Simulation summary

orthorhombic Er2TeS2 (No. 71), start: r²SCAN, carriers: holes; G0W0@r2SCAN, with spin-orbit coupling where it matters, averaged at 300 K (remark: without spin-orbit coupling); direction-averaged hole mass from G0W0: 0.43 m_0